Computed values

According to r²SCAN+rVV10, GaN(0001) with 7.6 × 10¹⁴ HCl/cm² adsorbed on an initial termination of 75% Ga–NH2 and 25% Ga–NH3 (cell area 1.05 nm²) (remark: a rebuilt layer, which a real surface needn't reach; from a provisional projection; the polar slab has an unscreened field) has a mean ICOHP of the intact back bonds to Ga before the modification (surface N bonded to 1 H of the added atoms) of -5.76 eV and a mean ICOHP of the intact back bonds to Ga after the modification (surface N bonded to 1 H of the added atoms) of -5.55 eV.